Simulation summary

Compound, Case, Functional, Remark, Result
the transition state of the gas-phase silylation NbF5 + SiH2Cl2 → Nb(SiHCl2)F4 + HF, singlet path, ωB97X-D3(BJ), -, absolute frequency of the imaginary mode 619 cm-1; length of the extra niobium-hydrogen bond connecting the two reaction partners 2.12 angstrom; Nb-H MBO (additional reactant–reactant bond) 0.13; length of the extra niobium-chlorine bond connecting the two reaction partners 2.75 angstrom; Nb-Cl MBO (additional reactant–reactant bond) 0.36; sum of Hirshfeld charges on the atoms of the first reactant -0.14 e
"a-Si2N2O surface with 1.7 NH2 nm⁻², 3.4 OH nm⁻² and 3.4 NH nm⁻²", "reaction N-H* + Hf(NEtMe)4 → N-Hf(NEtMe)3* + HNEtMe (Hf(NEtMe)4 = tetrakis(ethylmethylamido)hafnium), 1.18 nm² surface unit cell", r2SCAN+rVV10, not checked against measurements; its edge-sharing tetrahedra may be unusually reactive; one patch of a glass that a learned potential made; the gaseous product is hardly bound there; the slab has a lower form, "reaction energy with the products still adsorbed, referenced to the separated reactants -1.11 eV"
gas-phase dissociation MoCl2(NCMe)⁺ (rearranged) → MoCl(NCMe)⁺ + Cl, NCMe: acetonitrile, ωB97M-V//ωB97X-D3(BJ), not checked against measurements, dissociation energy (T = 0 K) 3.49 eV
an isolated pair of neutral Au and Hg atoms, "lowest electronic state found, relative to the separate atoms", scalar-relativistic r2SCAN, not checked against measurements, V(r = 0.45 Å) 8231.8 eV; V(r = 0.5 Å) 5718.5 eV; V(r = 0.6 Å) 2991.2 eV; V(r = 0.7 Å) 1684.3 eV; V(r = 0.8 Å) 990.0 eV; V(r = 0.9 Å) 602.9 eV
P replacing Ni at the coincidence interface of NiAl(110) with O-terminated α-quartz SiO2(0001), "solute coverage 1 atom per 1.74 nm², 15:8 coincidence cell, 30° rotation, SiO2 strained 2.9% and 0.8%", PBEsol, "the same calculation in r2SCAN missed its lab check; an idealized interface, with no sites tried inside the SiO2; the partner has distorted; the fracture surfaces are metastable; the conductor would break within itself first; the bare oxygen-rich face may have a lower form", "change in ideal work of separation per segregant atom, Rice-Wang thermodynamic model, segregant on the NiAl fracture surface (negative if embrittling) -0.21 eV"
a single H adatom on bare AlN(10-10), -, r2SCAN+rVV10, -, "adatom–N bond length (shortest) at the most stable site 1.02 angstrom; adsorption height at the most stable site, measured from the clean surface's topmost atom 0.99 angstrom; Bader charge at the most stable site 0.35 e; abs(m_s) of the adatom from Hirshfeld partitioning, lowest-energy adsorption site 0.02 μB"
amorphous phase of In-Ga-Zn-O with 3:1:2 cation stoichiometry, "O atom (bonded to 1 In, 1 Ga and 1 Zn at 1.85 to 2.06 Å), defect-free, melt-quenched sample 3", r2SCAN, such values missed their lab check; a learned potential made the glass, nuclear quadrupole coupling constant C_Q of ¹⁷O 5.18 MHz; η_Q 0.20
two-atom system of uncharged He and Pt in free space, for the lowest-energy unrestricted determinant found, scalar-relativistic LDA, unlike r2SCAN's, number of excess majority-spin electrons at a distance of 1.8 Å 0.00
"HCl adsorbed on fluorinated bixbyite In2O3(111), with 3.4 bridging F per nm²", "coverage 0.56 per nm², reacted: split into Cl (on In) and H (on O), 1 Cl-H bond opened", RPBE-D3//r2SCAN+rVV10, not checked against measurements; other products may be lower, E_ads for reactive adsorption from the gas phase (negative if exothermic) -1.36 eV
heterostructure of monolayer PtS2 on polar monolayer α-In2Se3, "PtS2 (2×2) rotated 30° on the four-coordinate face of the polar monolayer (√3×√3), the latter strained to match and polarized toward the interface", rev-vdW-DF2 with spin-orbit coupling, not checked against measurements, conduction band edge difference (PtS2 minus polar layer) -0.118 eV; lowest conduction-band energy of PtS2 referred to the vacuum on the polar-layer side of the heterostructure -5.804 eV
amorphous phase of In-Ga-Zn-O with 5:1:6 cation stoichiometry, "O atom (of a hydroxyl; neighbours Zn at 2.09 Å (which has 5 O), In at 2.13 Å (6 O); H at 0.978 Å; 0.98 Å from the defect) at interstitial H (charge -1; as a hydroxyl; nearest metals In at 2.5 Å, In at 2.6 Å, Zn at 2.6 Å, Zn at 2.7 Å and In at 2.9 Å)", r2SCAN, "such values missed their lab check; a learned potential made the glass; it may ionize in a larger cell; metals trap two of the electrons, and in HSE06 such forms are almost never as stable as charge +1; includes a lasting rearrangement of the glass", nuclear quadrupole coupling constant C_Q of ¹⁷O 6.07 MHz; η_Q 0.58
indium monoantimonide, substitutional As impurity at the In site, DD-RSH-CAM, this method missed its lab check, q_min (lowest stable charge state) 0.00 e
Ge(100)(2×1) with two H atoms per dimer (one on each Ge), "etch step (*Ge)2(*GeH)GeH + HF(g) + H2O(g) → (*Ge)2GeHF + *GeH2 + H2O(g) (HF breaking the Ge-Ge dimer bond, with H2O as the proton's relay), 1.28 nm² supercell", r2SCAN+rVV10, not checked against measurements, combined adsorption energy E_ads of both molecules in the pre-reaction complex (negative if favourable) -0.76 eV; ΣE(isolated products) − ΣE(isolated reactants) -0.34 eV; ΔE_rxn from isolated reactants to adsorbed products (before desorption) -0.71 eV; E_des of the gaseous product 0.36 eV
the gas-phase addition WO2Cl2 + SiH2Cl2 → WO(SiH2ClO)Cl3, -, ωB97M-V//ωB97X-D3(BJ), not checked against measurements, "Δ_rH(298 K) -60.6 kJ mol⁻¹; Δ_rG(100 °C, 1 bar) 3.4 kJ mol⁻¹; Δ_rG(200 °C, 1 bar) 21.5 kJ mol⁻¹; Δ_rG(300 °C, 1 bar) 39.5 kJ mol⁻¹; Δ_rG(400 °C, 1 bar) 57.5 kJ mol⁻¹"
NH3* → NH2* + H* on Cp-precovered Ru(0001) (1.9 Cp/nm²), 1.59 nm² surface supercell, r2SCAN+rVV10//rev-vdW-DF2, the same calculation in rev-vdW-DF2 missed its lab check on clean surfaces' barriers; any barrier to entering the layer is left out, E_TS − E(gas-phase reactant) 0.21 eV
gas-phase ion-pair formation e⁻ + GaEt3 → GaEt2⁺ + C2H5⁻ + e⁻, -, ωB97M-V//ωB97X-D3(BJ), not checked against measurements, thermochemical reaction threshold ΔE(0 K) 8.99 eV